Computed values

orthorhombic CdSb$_2$ in Pna2$_1$ by HSE => computed minimum direct band gap 1.22 eV
rhombohedral GaAlF$_6$ in R$\bar{3}$, temperature: 300, mass of: Ga, mass: 27.0 by Boltzmann equation in r2SCAN, with Ga's mass set to 27 => average lattice thermal conductivity at 300 K (BTE, r2SCAN) with the atomic mass of one element changed 14.94 W/(m K), r2SCAN Boltzmann-transport lattice thermal conductivity κ$_l$ along the best-conducting direction at 300 K after mass substitution on one element 18.90 W/(m K), minimum over directions of the lattice thermal conductivity κ$_l$ at 300 K from r2SCAN Boltzmann transport with mass substitution on one element 12.96 W/(m K), ratio of maximum to minimum directional lattice thermal conductivity at 300 K from the Boltzmann transport equation with r2SCAN and an altered atomic mass for one element 1.46, mean phonon thermal conductivity of the isotopically pure crystal at 300 K from the Boltzmann transport equation in r2SCAN, with the mass of one element altered 14.95 W/(m K), mean relative phonon linewidth at 300 K (BTE, r2SCAN, one element's mass changed) 1.25 %